Calculated properties

Task: estimate the r2SCAN+rVV10 result for orthorhombic cadmium beryllium telluride (CdBe₄Te₅) (space group Pma2) (spin-paired calculation).
Answer: D_calc 5.30 g/cm^3 and E_coh per atom 3.36 eV/atom

Task: estimate the r2SCAN+rVV10 result for Cu2CdSiSeS3 (space group Cm).
Answer: D_calc 4.69 g/cm^3, E_compound − E_competing phases 12 meV/atom and E_coh per atom 3.87 eV/atom

Q: What does r2SCAN give for monoclinic chromium titanium oxide (Cr₂TiO₅) (space group C2/c)?
A: The D_calc is 4.76 g/cm^3, the E_compound − E_competing phases is 53 meV/atom and the E_coh per atom is 5.95 eV/atom.

Task: estimate the r2SCAN+U result for orthorhombic manganese dioxide (space group Pbcn).
Answer: D_calc 5.28 g/cm^3 and E_compound − E_competing phases 18 meV/atom
When MnO2 (pyrolusite (beta, rutile type), P42/mnm) is measured, the density is 5 g/cm³ (approximate value).

Q: What does r2SCAN give for cubic intermetallic PtZn₄ (space group Im3̄m)?
A: The D_calc is 8.09 g/cm^3 and the E_compound − E_competing phases is 69 meV/atom.

Q: What does r2SCAN give for orthorhombic titanium nitride (Ti₄N₃) (space group Cmmm)?
A: The D_calc is 5.13 g/cm^3, the E_compound − E_competing phases is 12 meV/atom and the DOS at the Fermi level is 0.52 per eV per atom.

Task: estimate the r2SCAN result for rutile hafnia.
Answer: D_calc 9.27 g/cm^3, E_compound − E_competing phases 41 meV/atom and E_coh per atom 7.78 eV/atom
When HfO2 (phase not stated) is measured, the density is 10.108 g/cm³ (X-ray diffraction) and the cohesive energy is 7.98 eV per atom (atomization enthalpy at 298 K, from measured heats, thermochemical cycle).

Q: What does HSE06 give for cubic copper titanium tungsten telluride (Cu₆TiWTe₈) (space group F4̄3m)?
A: The D_calc is 6.31 g/cm^3.

Q: What does r2SCAN give for tetragonal rubidium nickel nitride (RbNiN₂) (space group P4/mmm)?
A: The D_calc is 3.36 g/cm^3, the E_compound − E_competing phases is 20 meV/atom, the E_coh per atom is 3.87 eV/atom and the DOS at the Fermi level is 0.30 per eV per atom.

Q: What does r2SCAN give for CuAu-ordered Ga₂AsP?
A: The D_calc is 4.75 g/cm^3, the E_compound − E_competing phases is 8 meV/atom and the E_coh per atom is 3.47 eV/atom.

Task: estimate the r2SCAN result for tetragonal lithium zinc tin oxide (LiZn₂SnO₄) (space group I4̄2m).
Answer: D_calc 5.27 g/cm^3, E_compound − E_competing phases 171 meV/atom, E_coh per atom 3.96 eV/atom and DOS at the Fermi level 0.22 per eV per atom

Q: What does r2SCAN give for Ti2Nb2C3N (space group R-3m)?
A: The D_calc is 6.52 g/cm^3, the E_compound − E_competing phases is 18 meV/atom, the E_coh per atom is 7.29 eV/atom and the DOS at the Fermi level is 0.34 per eV per atom.

Task: estimate the PBEsol result for rhombohedral tantalum aluminum carbide (TaAlC₂) (space group R3̄m).
Answer: D_calc 9.33 g/cm^3, E_compound − E_competing phases 234 meV/atom and DOS at the Fermi level 0.16 per eV per atom

Task: estimate the r2SCAN result for orthorhombic CdZnSbAs (space group P2₁2₁2₁).
Answer: D_calc 5.92 g/cm^3 and E_coh per atom 2.08 eV/atom

Task: estimate the r2SCAN+rVV10 result for hexagonal barium copper telluride (BaCu₃Te₃) (space group P6₃/m).
Answer: D_calc 6.11 g/cm^3, E_compound − E_competing phases 72 meV/atom, E_coh per atom 3.75 eV/atom and DOS at the Fermi level 0.50 per eV per atom

Task: estimate the r2SCAN result for tetragonal Be₂SeS (space group I4̄2d).
Answer: D_calc 3.40 g/cm^3, E_compound − E_competing phases 10 meV/atom and E_coh per atom 4.34 eV/atom

Q: What does r2SCAN give for monoclinic zinc chromium tin nitride (Zn₅CrSn₅N₁₂) (space group Pc)?
A: The D_calc is 6.05 g/cm^3, the E_compound − E_competing phases is 115 meV/atom and the E_coh per atom is 3.69 eV/atom.

Task: estimate the r2SCAN result for tetragonal lanthanum oxytelluride (space group I4/mmm).
Answer: D_calc 6.47 g/cm^3, E_compound − E_competing phases -219 meV/atom and E_coh per atom 6.46 eV/atom

Task: estimate the r2SCAN+rVV10 result for orthorhombic cadmium diarsenide (space group Pna2₁).
Answer: D_calc 5.37 g/cm^3 and E_coh per atom 2.59 eV/atom
Experiment gives CdAs2 (tetragonal, I4122) a density of 5.88 g/cm³.

Task: estimate the r2SCAN result for orthorhombic BeSiP₂ (space group Pna2₁).
Answer: D_calc 2.46 g/cm^3, E_compound − E_competing phases -150 meV/atom and E_coh per atom 4.26 eV/atom

Task: estimate the r2SCAN result for cubic lithium calcium nickel hydride (LiCa₂NiH₆) (space group Fm3̄m).
Answer: D_calc 2.75 g/cm^3, E_coh per atom 2.94 eV/atom and DOS at the Fermi level 0.153 per eV per atom

Q: What does r2SCAN give for triclinic Pt₇I₈Br₆ (space group P1)?
A: The D_calc is 6.80 g/cm^3, the E_compound − E_competing phases is 26 meV/atom and the E_coh per atom is 3.00 eV/atom.

Task: estimate the r2SCAN result for tetragonal intermetallic KNaTlBi (space group P4/nmm).
Answer: D_calc 6.08 g/cm^3 and E_coh per atom 1.98 eV/atom

Q: What does rev-vdW-DF2 give for orthorhombic beryllium tantalum telluride (BeTa₄Te₄) (space group Pbam)?
A: The D_calc is 9.11 g/cm^3, the E_compound − E_competing phases is -43 meV/atom and the DOS at the Fermi level is 0.53 per eV per atom.